Calculated properties

We ran PBEsol on ordered AlP<sub>0.875</sub>As<sub>0.125</sub> in Fmm2, #42 and found that its cell volume per atom is 20.8 Å^3/atom.
When Cd<sub>7</sub>Se<sub>6</sub>Te in R3m, #160 is calculated with vdW-DF (remark: doubtful: it includes the strain energy of another functional's geometry), the formation energy is -0.59 eV/atom.
We ran r2SCAN+rVV10 on TaW<sub>6</sub>Mo in P4/mmm, #123 and found that its D(E) averaged from about 0.2 eV below to about 0.2 eV above E<sub>F</sub> is 0.347 states/eV per atom.
When Ce<sub>2</sub>Co<sub>2</sub>SiGeH<sub>2</sub> in P4mm, #99 is calculated with SevenNet-l3i5 (machine-learned potential), the formation energy is -0.67 eV/atom.
We ran RS-DDH on brookite (TiO<sub>2</sub>) ([001]–[100] shear strain: +5.4%) and found that its computed electronic band gap is 3.69 eV. In the lab, unstrained TiO2 (brookite, Pbca) shows a band gap of 3.0 eV.
When KPtH<sub>3</sub> in P6<sub>3</sub>/mmc, #194 (same cell size and shape as KPdH<sub>3</sub>) is calculated with MGGAC, the computed electronic band gap is 0.00 eV.
We ran PBEsol on LiMnBi in P4/nmm and found that its largest local magnetic moment (spin contribution) is 3.952 μ_B.
We ran PBEsol+DMFT on Ru<sub>3</sub>CuCo<sub>3</sub> in R3m, #160 and found that its maximum long-time d-shell magnetic moment in the paramagnetic phase is 0.640 μ_B, its largest instantaneous d-electron local moment is 1.625 μ_B and its mass enhancement m*/m is 1.662.
When Co6Sn5Al in Cmmm is calculated with r2SCAN+rVV10, the D(E) averaged from about 0.4 eV below to about 0.4 eV above E<sub>F</sub> is 0.237 states/eV per atom, the DOS spin polarization near E<sub>F</sub> is 13.43 % and the largest local magnetic moment (spin contribution) is 1.024 μ_B.
When CoNi5 in P-62m (-1% biaxial strain in the (0001) plane) is calculated with PBEsol, the strain perpendicular to the (0001) plane is 0.677 %.
When L12 PtNi<sub>3</sub> ([110]–[001] shear strain: +3.6%) is calculated with r2SCAN (remark: doubtful: the cells may be in different spin or electronic states, so their differences needn't come from the stated change), the D(E) averaged from about 0.2 eV below to about 0.2 eV above E<sub>F</sub> is 1.162 states/eV per atom, the mean carrier speed at the Fermi energy is 2.989 10⁵ m/s, the DOS spin polarization near E<sub>F</sub> is -73.69 %, the E(ε) − E(0) is 4.909 meV/atom and the shear stress component is 4.311 GPa.
We ran rVV10 on AtBr2Cl in Cmc21 (remark: doubtful: it relaxed to a cell whose proportions differ from the given one's by over 8%) and found that its m<sub>e</sub>* is 0.48 m0.
When TiNi4Au in F-43m is calculated with PBEsol, the D(E) averaged from about 0.2 eV below to about 0.2 eV above E<sub>F</sub> is 0.647 states/eV per atom.
When Pb<sub>2</sub>Hg<sub>3</sub>SeTe<sub>4</sub> in Immm, #71 is calculated with PBEsol, the formation energy is -0.18 eV/atom.
When Sc4BAs2 in I4/mmm is calculated with WC, the cell volume per atom is 19.1 Å^3/atom.
We ran r2SCAN on Mn3Pd7 in C2/m (spins ferromagnetic) and found that its magnetization M is 1.42 Bohr magnetons per atom.
When Ag<sub>4</sub>SeF<sub>2</sub> in P2/m, #10 is calculated with SevenNet-l3i5 (machine-learned potential), the energy relative to the I4/mmm phase is -70.93 meV/atom.
We ran rev-vdW-DF2 on CuAg<sub>3</sub>Mo<sub>2</sub>Te<sub>8</sub> in F222, #22 (+2% (010) biaxial strain, out-of-plane dimension fixed) and found that its E(ε) − E(0) is 4.552 meV/atom and its avg. in-plane stress (+ = tension) is 1.194 GPa.
We ran rev-vdW-DF2 on TiMo<sub>3</sub>S<sub>6</sub>Te<sub>2</sub> in P3m1, #156 and found that its D(E) averaged from about 0.4 eV below to about 0.4 eV above E<sub>F</sub> is 0.249 states/eV per atom.
We ran r2SCAN on Rb<sub>2</sub>PbTe<sub>2</sub> in Ibam, #72 ((001) biaxial strain, ε = -0.75%) (remark: doubtful) and found that its m<sub>e</sub>* is 0.91 m0.
We ran PBEsol on ordered Sn<sub>0.25</sub>Si<sub>0.75</sub>O<sub>2</sub> in C2, #5 ((001) biaxial strain, ε = +1.5%) (remark: doubtful) and found that its hole eff. mass (directional harmonic avg.) is 4.919 m0.
We ran HSE06 on LaF3 in P63/mmc (-1% uniaxial strain along [0001]) and found that its computed electronic band gap is 9.61 eV. When unstrained LaF3 (P-3c1) is measured, the band gap is 10.0 eV (approximate).
When Pb5Se4Te in P63/mmc is calculated with PBEsol, the formation energy is -0.36 eV/atom.
When TaZrCo<sub>4</sub>Mo<sub>2</sub> in P-4m2, #115 is calculated with r2SCAN, the D(E) averaged from about 0.2 eV below to about 0.2 eV above E<sub>F</sub> is 0.947 states/eV per atom.